Compound & Space group & Case & Functional & Remark & Result \\
\hline
4H-SiC & P63mc & Nb on Si's site, 4H polytype, quasi-cubic (k) Si site, charge +1, no free-carrier scattering, 1e20 defects/cm³, averaged over directions & PBEsol (partly with r²SCAN force constants) + T-matrix and Boltzmann transport & the same calculation in r2SCAN missed its lab check on dopants that give free carriers; the defect's scattering is probably a little low; from a small supercell, whose images affect the defect strongly & lattice thermal conductivity at 300 K with defect scattering from force-constant changes only 248 W m-1 K-1 \\
wurtzite aluminum nitride & - & Be replacing Al (Be$_\text{Al}$), q = -1, w/o free-carrier scattering, directional avg. & r²SCAN + T-matrix and Boltzmann transport & this method missed its lab check on dopants that give free carriers; the defect's scattering is probably a little low & κ$_{L}$ at 300 K with 1 × 10¹⁷ defects/cm³ 344 W m-1 K-1; phonon thermal conductivity at 300 K and a defect density of 1 × 10¹⁸ cm⁻³ 343 W m-1 K-1; κ$_{L}$ at 300 K with 1 × 10¹⁹ defects/cm³ 332 W m-1 K-1; lattice thermal conductivity (LTC) with 1 × 10^20 defects/cm^3 at T = 300 K 262 W m-1 K-1; phonon thermal conductivity at 300 K and a defect density of 1 × 10²¹ cm⁻³ 130 W m-1 K-1 \\